Simulation summary

Compound & Symmetry & System & Theory & Remark & Result \\
\hline
Mg$_5$Tl$_2$ & No. 72 & structure optimized with r2SCAN, axes chosen so that b > a > c & r2SCAN + SOC & - & (ρ₀λ)_a, constant mean free path 18.5 ×10⁻¹⁶ Ω m²; (ρ₀λ)_b, constant mean free path 16.1 ×10⁻¹⁶ Ω m²; (ρ₀λ)_c, constant mean free path 18.8 ×10⁻¹⁶ Ω m²; ρλ product (constant mean free path, from the direction-averaged conductivity) 17.7 ×10⁻¹⁶ Ω m² \\
Au$_2$Be & No. 139 & - & LAK & not checked against measurements & (ρ₀λ)_a, constant mean free path 8.71 ×10⁻¹⁶ Ω m²; (ρ₀λ)_c, constant mean free path 8.81 ×10⁻¹⁶ Ω m²; orientation-averaged ρ₀λ figure of merit in the constant-mean-free-path approximation 8.75 ×10⁻¹⁶ Ω m² \\
MoBe$_{12}$ & No. 139 & geometry optimized at the r²SCAN level & r2SCAN + SOC & - & (ρ₀λ)_a, constant mean free path 26.4 ×10⁻¹⁶ Ω m²; (ρ₀λ)_c, constant mean free path 15.8 ×10⁻¹⁶ Ω m²; ρλ product (constant mean free path, from the direction-averaged conductivity) 21.6 ×10⁻¹⁶ Ω m² \\
Y3Pd4 & R-3 & r2SCAN structure & HSE06 & - & (ρ₀λ)_a, constant mean free path 26.4 ×10⁻¹⁶ Ω m²; (ρ₀λ)_c, constant mean free path 24.1 ×10⁻¹⁶ Ω m²; ρλ product (constant mean free path, from the direction-averaged conductivity) 25.6 ×10⁻¹⁶ Ω m² \\
BaPdGe$_3$ & No. 107 & geometry optimized at the r²SCAN level & r²SCAN & - & (ρ₀λ)_a, constant mean free path 14.3 ×10⁻¹⁶ Ω m²; (ρ₀λ)_c, constant mean free path 22.2 ×10⁻¹⁶ Ω m²; ρλ product (constant mean free path, from the direction-averaged conductivity) 16.2 ×10⁻¹⁶ Ω m² \\
La7Rh3 & P63mc & r2SCAN structure & r²SCAN & - & (ρ₀λ)_a, constant mean free path 33.5 ×10⁻¹⁶ Ω m²; (ρ₀λ)_c, constant mean free path 22.2 ×10⁻¹⁶ Ω m²; ρλ product (constant mean free path, from the direction-averaged conductivity) 28.6 ×10⁻¹⁶ Ω m² \\
Li$_7$Ge$_2$ & No. 65 & structure optimized with r2SCAN, axes chosen so that b > a > c & r²SCAN & - & (ρ₀λ)_a, constant mean free path 63.2 ×10⁻¹⁶ Ω m²; (ρ₀λ)_b, constant mean free path 152 ×10⁻¹⁶ Ω m²; (ρ₀λ)_c, constant mean free path 26.1 ×10⁻¹⁶ Ω m²; ρλ product (constant mean free path, from the direction-averaged conductivity) 49.4 ×10⁻¹⁶ Ω m² \\
antiperovskite Y$_3$TlC & No. 221 & geometry optimized at the r²SCAN level & HSE06 & its Fermi surface is small, so slight doping could change this greatly & ρλ at constant λ 338 ×10⁻¹⁶ Ω m² \\